Ca6CoC2N7 (space group P2_12_12, No. 18), temperature: 300 K by DFT (r2SCAN) → frequency at which the normalised accumulated lattice thermal conductivity reaches 50% 80 1/cm, frequency at which the normalised accumulated lattice thermal conductivity reaches 90% 197 1/cm
MnBa4Sb3O12 (space group Im-3m, No. 229), temperature: 300 K by r2SCAN+U → frequency at which the normalised accumulated lattice thermal conductivity reaches 50% 61 1/cm, frequency at which the normalised accumulated lattice thermal conductivity reaches 90% 203 1/cm